First-principles data

At the PBEsol on HSE06 geometries level, Mg on Ga's site with added H (charge 0; 3.3 Å into the amorphous InGaZnO4 from the interface; nearest its centre are O at 1.1 Å, O at 2.0 Å and Ga at 2.0 Å) in a stack of amorphous SiO2 on amorphous InGaZnO4 (model 2) (remark: atoms' shifts narrowly missed their lab check; one small model of the interface) shows an initial-state contribution to the defect-induced O 1s binding-energy shift ΔEB of an individual atom 3.8 Å from the defect center (algebraically higher of 2 distinct shifts at that distance) of -0.02 eV, an initial-state Ga 2p XPS shift produced by the defect at a single atomic site 3.9 Å from its center of 0.13 eV, an initial-state O 1s XPS shift produced by the defect at a single atomic site 4.2 Å from its center of 0.15 eV, an initial-state In 3d XPS shift produced by the defect at a single atomic site 4.6 Å from its center of 0.00 eV and an initial-state In 3d XPS shift produced by the defect at a single atomic site 5.1 Å from its center of -0.02 eV.
According to PBEsol on HSE06 geometries, a Si dangling bond (backed by one Ge, one O and one Si) with added CH3 (charge 0; 0.2 Å into the amorphous SiO2 from the Si0.75Ge0.25/SiO2 interface at the channel's upper face; nearest its centre are C at 0.2 Å, H at 1.1 Å and H at 1.2 Å) in a stack of HfO2 with an interfacial layer of SiO2 on Si0.75Ge0.25(001) strained to match silicon (remark: atoms' shifts narrowly missed their lab check; one small model of the interface; the alloy is an ordered stand-in) has an initial-state O 1s XPS shift produced by the defect at a single atomic site 3.4 Å from its center of 0.08 eV, an initial-state Si 2p XPS shift produced by the defect at a single atomic site 3.5 Å from its center of 0.03 eV, an initial-state contribution to the defect-induced Si 2p binding-energy shift ΔEB, averaged over 4 atoms at a distance of 3.6 Å from the defect center of 0.04 eV, an initial-state contribution to the defect-induced Si 2p binding-energy shift ΔEB, averaged over 2 atoms at a distance of 3.8 Å from the defect center of 0.00 eV, an initial-state Si 2p XPS shift produced by the defect at a single atomic site 3.9 Å from its center of 0.01 eV and an initial-state O 1s XPS shift produced by the defect at a single atomic site 4.0 Å from its center of 0.03 eV.
At the PBEsol on HSE06 geometries level, interstitial O (charge 0; 2.4 Å into the amorphous Si3N4 from the interface; nearest its centre are O at 0.0 Å, Si at 1.6 Å and Si at 1.6 Å) in a stack of Si3N4 capped with SiO2 (remark: atoms' shifts narrowly missed their lab check; one small model of the interface; atoms move off their sites) shows an initial-state O 1s XPS shift produced by the defect at a single atomic site 3.4 Å from its center of -0.01 eV and an initial-state contribution to the defect-induced Si 2p binding-energy shift ΔEB, averaged over 2 atoms at a distance of 3.4 Å from the defect center of 0.04 eV.
At the PBEsol on HSE06 geometries level, an O vacancy with added H (charge +3; 0.5 Å into the amorphous HfO2 from the interface; nearest its centre are H at 0.0 Å, O at 1.0 Å and Si at 2.4 Å) in a stack of HfO2 on Si(001) (remark: atoms' shifts narrowly missed their lab check; one small model of the interface; includes a wider rearrangement of the stack; atoms move off their sites; the passivant doesn't stay bonded at the defect) shows an initial-state O 1s XPS shift produced by the defect at a single atomic site 1.0 Å from its center of 2.91 eV, an initial-state Si 2p XPS shift produced by the defect at a single atomic site 2.4 Å from its center of 0.12 eV, an initial-state O 1s XPS shift produced by the defect at a single atomic site 2.4 Å from its center of 0.57 eV, an initial-state Si 2p XPS shift produced by the defect at a single atomic site 2.6 Å from its center of 0.55 eV, an initial-state Hf 4f XPS shift produced by the defect at a single atomic site 2.7 Å from its center of 0.45 eV and an initial-state O 1s XPS shift produced by the defect at a single atomic site 3.0 Å from its center of 0.67 eV.
At the PBEsol on HSE06 geometries level, an O vacancy with added H (charge +3; 1.4 Å into the amorphous SiO2 from the interface; nearest its centre are H at 0.0 Å, O at 1.0 Å and O at 1.7 Å) in a stack of orthorhombic Hf0.5Zr0.5O2(100)/amorphous SiO2 stack (remark: atoms' shifts narrowly missed their lab check; one small model of the interface; the alloy is an ordered stand-in; includes a wider rearrangement of the stack; atoms move off their sites; the passivant doesn't stay bonded at the defect) shows an initial-state O 1s XPS shift produced by the defect at a single atomic site 1.0 Å from its center of 2.66 eV, an initial-state O 1s XPS shift produced by the defect at a single atomic site 1.7 Å from its center of 1.18 eV, an initial-state Si 2p XPS shift produced by the defect at a single atomic site 2.4 Å from its center of 1.17 eV, an initial-state O 1s XPS shift produced by the defect at a single atomic site 2.7 Å from its center of 0.81 eV, a defect-induced chemical shift of the silicon 2p binding energy (initial state, one atom, lower-valued of 2 environments at 2.7 Å from the defect centre) of 0.70 eV and an initial-state contribution to the defect-induced Si 2p binding-energy shift ΔEB of an individual atom 2.7 Å from the defect center (algebraically higher of 2 distinct shifts at that distance) of 0.91 eV.
At the PBEsol on HSE06 geometries level, interstitial O (charge 0; 3.4 Å into the amorphous HfO2 from the interface; nearest its centre are O at 0.0 Å, O at 1.4 Å and Hf at 2.2 Å) in a stack of a-HfO2/a-SiO2 stack (remark: atoms' shifts narrowly missed their lab check; one small model of the interface) shows an initial-state O 1s XPS shift produced by the defect at a single atomic site 1.4 Å from its center of 2.81 eV, an initial-state Hf 4f XPS shift produced by the defect at a single atomic site 2.2 Å from its center of 0.30 eV, an initial-state Hf 4f XPS shift produced by the defect at a single atomic site 2.3 Å from its center of -0.03 eV, an initial-state Hf 4f XPS shift produced by the defect at a single atomic site 2.4 Å from its center of -0.03 eV, an initial-state O 1s XPS shift produced by the defect at a single atomic site 2.5 Å from its center of -0.02 eV and a defect-induced initial-state O 1s binding-energy shift averaged over 2 atoms 2.6 Å from the defect center (lower-valued of 2 site types at that distance) of -0.11 eV.
According to PBEsol on HSE06 geometries, a Si dangling bond (backed by three O) with added S (charge -1; 2.9 Å into the amorphous SiO2 from the interface; nearest its centre are S at 1.0 Å, Si at 1.0 Å and O at 2.3 Å) in a stack of SiO2 layer on the (001) surface of silicon (remark: atoms' shifts narrowly missed their lab check; one small model of the interface) has an initial-state O 1s XPS shift produced by the defect at a single atomic site 4.6 Å from its center of -0.50 eV.
At the PBEsol on HSE06 geometries level, interstitial H (charge -1; 4.2 Å into the amorphous Al2O3 from the interface at the Ga face (0001) of GaN; nearest its centre are H at 0.0 Å, Al at 1.6 Å and Al at 2.1 Å) in a stack of Al2O3/GaN(0001) (remark: atoms' shifts narrowly missed their lab check; one small model of the interface; the glass has partly ordered) shows an initial-state O 1s XPS shift produced by the defect at a single atomic site 3.0 Å from its center of -0.44 eV, an initial-state Al 2p XPS shift produced by the defect at a single atomic site 3.1 Å from its center of -0.45 eV, an initial-state O 1s XPS shift produced by the defect at a single atomic site 3.2 Å from its center of -0.39 eV and an initial-state O 1s XPS shift produced by the defect at a single atomic site 3.3 Å from its center of -0.28 eV.
According to PBEsol on HSE06 geometries, a Si dangling bond (backed by one Ge, one O and one Si) with added OH (charge 0; 0.2 Å into the amorphous SiO2 from the Si0.5Ge0.5/SiO2 interface at the channel's upper face; nearest its centre are O at 0.5 Å, H at 1.0 Å and Si at 1.3 Å) in a stack of HfO2 with an interfacial layer of SiO2 on Si0.5Ge0.5(001) strained to match silicon (remark: atoms' shifts narrowly missed their lab check; one small model of the interface; the alloy is an ordered stand-in) has an initial-state O 1s XPS shift produced by the defect at a single atomic site 3.7 Å from its center of -0.02 eV, a defect-induced chemical shift of the silicon 2p binding energy (initial state, one atom, lower-valued of 2 environments at 4.0 Å from the defect centre) of -0.02 eV, an initial-state contribution to the defect-induced Si 2p binding-energy shift ΔEB of an individual atom 4.0 Å from the defect center (algebraically higher of 2 distinct shifts at that distance) of 0.05 eV, an initial-state Si 2p XPS shift produced by the defect at a single atomic site 4.1 Å from its center of -0.02 eV, an initial-state O 1s XPS shift produced by the defect at a single atomic site 4.4 Å from its center of 0.09 eV and an initial-state Ge 2p XPS shift produced by the defect at a single atomic site 4.7 Å from its center of -0.01 eV.
At the PBEsol on HSE06 geometries level, an O vacancy (charge +2; 4.6 Å into the amorphous SiO2 from the interface; nearest its centre are O at 2.5 Å, O at 2.8 Å and Si at 3.2 Å) in a stack of SiO2 film on (1-100)-oriented 4H-SiC (remark: atoms' shifts narrowly missed their lab check; one small model of the interface; atoms move off their sites) shows an initial-state O 1s XPS shift produced by the defect at a single atomic site 2.5 Å from its center of 1.33 eV, an initial-state O 1s XPS shift produced by the defect at a single atomic site 2.8 Å from its center of 0.81 eV, an initial-state Si 2p XPS shift produced by the defect at a single atomic site 3.2 Å from its center of 1.52 eV, an initial-state O 1s XPS shift produced by the defect at a single atomic site 3.2 Å from its center of 1.09 eV, a defect-induced chemical shift of the oxygen 1s binding energy (initial state, one atom, lower-valued of 2 environments at 3.4 Å from the defect centre) of 0.99 eV and an initial-state contribution to the defect-induced O 1s binding-energy shift ΔEB of an individual atom 3.4 Å from the defect center (algebraically higher of 2 distinct shifts at that distance) of 1.79 eV.
According to PBEsol on HSE06+D3(BJ) geometries, an O dangling bond (backed by one Hf) with Cl in place of the O (charge 0; 1.2 Å into the amorphous HfO2 from the interface; nearest its centre are Cl at 0.0 Å, Hf at 2.4 Å and O at 3.0 Å) in a stack of a-HfO2-coated WSe2 monolayer (remark: atoms' shifts narrowly missed their lab check; one small model of the interface) has a defect-induced chemical shift of the oxygen 1s binding energy (initial state, one atom, lower-valued of 2 environments at 3.8 Å from the defect centre) of -0.05 eV, an initial-state contribution to the defect-induced O 1s binding-energy shift ΔEB of an individual atom 3.8 Å from the defect center (algebraically higher of 2 distinct shifts at that distance) of 0.02 eV and an initial-state Hf 4f XPS shift produced by the defect at a single atomic site 4.2 Å from its center of -0.04 eV.
According to PBEsol on HSE06 geometries, interstitial O (charge -2; 2.8 Å into the amorphous Al2O3 from the interface; nearest its centre are O at 0.0 Å, Al at 1.8 Å and Al at 1.9 Å) in a stack of a-Al2O3/a-InGa3Zn2O8 stack (remark: atoms' shifts narrowly missed their lab check; one small model of the interface; includes a wider rearrangement of the stack) has an initial-state O 1s XPS shift produced by the defect at a single atomic site 2.6 Å from its center of -1.09 eV, an initial-state O 1s XPS shift produced by the defect at a single atomic site 2.7 Å from its center of -0.79 eV, an initial-state Al 2p XPS shift produced by the defect at a single atomic site 2.9 Å from its center of -0.58 eV, an initial-state In 3d XPS shift produced by the defect at a single atomic site 3.0 Å from its center of -0.48 eV, an initial-state O 1s XPS shift produced by the defect at a single atomic site 3.0 Å from its center of -0.38 eV and an initial-state Al 2p XPS shift produced by the defect at a single atomic site 3.4 Å from its center of -0.97 eV.
According to PBEsol on HSE06 geometries, C on O's site with added H (charge +5; 0.7 Å into the amorphous In3GaZn2O8 from the interface; nearest its centre are O at 1.6 Å, C at 1.6 Å and H at 1.6 Å) in a stack of a-Al2O3/a-In3GaZn2O8 stack (remark: atoms' shifts narrowly missed their lab check; one small model of the interface; includes a wider rearrangement of the stack; an unsure alignment; atoms move off their sites) has an initial-state O 1s XPS shift produced by the defect at a single atomic site 1.6 Å from its center of 0.10 eV, an initial-state O 1s XPS shift produced by the defect at a single atomic site 1.7 Å from its center of 2.51 eV, an initial-state In 3d XPS shift produced by the defect at a single atomic site 1.7 Å from its center of 0.53 eV, an initial-state O 1s XPS shift produced by the defect at a single atomic site 2.4 Å from its center of -0.99 eV, an initial-state In 3d XPS shift produced by the defect at a single atomic site 2.6 Å from its center of 0.07 eV and a defect-induced chemical shift of the oxygen 1s binding energy (initial state, one atom, lower-valued of 2 environments at 2.8 Å from the defect centre) of 0.85 eV.
According to PBEsol on HSE06 geometries, an O vacancy (charge 0; 2.7 Å into the amorphous InGaZn4O7 from the interface; nearest its centre are Ga at 1.5 Å, Zn at 1.7 Å and Zn at 2.0 Å) in a stack of a-HfO2/a-InGaZn4O7 stack (remark: atoms' shifts narrowly missed their lab check; one small model of the interface) has an initial-state contribution to the defect-induced O 1s binding-energy shift ΔEB of an individual atom 3.3 Å from the defect center (algebraically higher of 2 distinct shifts at that distance) of -0.01 eV, an initial-state Zn 2p XPS shift produced by the defect at a single atomic site 3.3 Å from its center of 0.01 eV, an initial-state Zn 2p XPS shift produced by the defect at a single atomic site 3.6 Å from its center of -0.05 eV and an initial-state O 1s XPS shift produced by the defect at a single atomic site 3.7 Å from its center of -0.01 eV.
At the PBEsol on HSE06 geometries level, interstitial H (charge +1; 3.8 Å into the amorphous GeO2 from the interface; nearest its centre are H at 0.0 Å, O at 1.0 Å and O at 1.8 Å) in a stack of GeO2 on Ge(001) (remark: atoms' shifts narrowly missed their lab check; one small model of the interface) shows an initial-state O 1s XPS shift produced by the defect at a single atomic site 2.8 Å from its center of 0.78 eV, an initial-state O 1s XPS shift produced by the defect at a single atomic site 3.0 Å from its center of 0.47 eV, an initial-state O 1s XPS shift produced by the defect at a single atomic site 3.3 Å from its center of 0.90 eV, an initial-state Ge 2p XPS shift produced by the defect at a single atomic site 3.4 Å from its center of 0.47 eV, a defect-induced chemical shift of the oxygen 1s binding energy (initial state, one atom, lower-valued of 2 environments at 3.5 Å from the defect centre) of 0.49 eV and a change in O 1s binding energy on introducing the defect (initial-state model, 2-atom average for the higher-valued of 2 kinds of site 3.5 Å from the defect centre) of 0.89 eV.